{"compound": "AlSb0.5As0.5–AlSb0.25As0.75 heterointerface, strained to InP (001)", "method": "HSE06+SOC", "conduction band lineup (AlSb0.25As0.75 measured from AlSb0.5As0.5) [eV]": -0.207, "valence band lineup (AlSb0.5As0.5 measured from AlSb0.25As0.75) [eV]": 0.141, "calculated band gap of AlSb0.5As0.5 [eV]": 1.566, "calculated band gap of AlSb0.25As0.75 [eV]": 1.500}
{"compound": "film of ZrGa2 on 4H-SiC(000-1)", "method": "DFT (r2SCAN)", "interface energy per unit area [J m⁻²]": 2.05}
{"compound": "HfO2 with a largely disordered HfOs overlayer", "method": "DFT (r2SCAN)", "remark": "a learned potential made the glass", "electrode work function (WF) after interface cleavage [eV]": 3.772, "rigid work of separation [J m⁻²]": 4.784}
{"compound": "CuAu(101)/Al2O3(100) (β-gallia structure)", "method": "r²SCAN+rVV10 with HSE06 band edges", "n-type barrier height [eV]": 2.99}